| formula | space group | system | functional | remark | result |
|---|---|---|---|---|---|
| cubic Sr₂SnBiO₆ | Fm3̄m | - | r2SCAN meta-GGA | - | formation energy per atom -2.16 eV per atom |
| Pb3O4 | P42/mbc | Se substituting for O (site 1 of 2), 1 in 16 | r2SCAN meta-GGA | - | lattice constant c 6.707 Å; mean distance between the dopant and its 3 nearest neighbours 2.719 Å; relative change in mean atomic volume 2.483 % |
| orthorhombic Pd₃Cu₅ | Cmmm | - | HSE06 hybrid DFT | - | N(E) within ~0.4 eV of EF 0.233 states/eV per atom |
| monoclinic Ta₃WSe₈ | Cm | - | HISS | - | N(E) within ~0.4 eV of EF 0.281 states/eV per atom |
| cubic Sc₂Ir₂O₇ | Fd3̄m | neutral oxygen vacancy (VO) (next to 4 Sc), 44 atoms per supercell, pure elements as reference | HSE06 hybrid DFT | doubtful: it includes the strain energy of another functional's geometry | formation enthalpy 3.40 eV |
| orthorhombic Rb₂MgHF₃ | Immm | (100) surface plane, 8.1 Å thin film | r2SCAN+rVV10 | - | surface energy 0.48 J m-2 |
| rhombohedral K₂TlSbCl₆ | R3 | neutral interstitial chlorine (Clᵢ), cell size N_atoms = 30 | r2SCAN meta-GGA | - | largest atomic shift in the host crystal 1.967 Å |
| monoclinic Ti₂Cr₂C₃ | C2/m | - | HSE06 hybrid DFT | - | N(E) within ~0.2 eV of EF 0.485 states/eV per atom |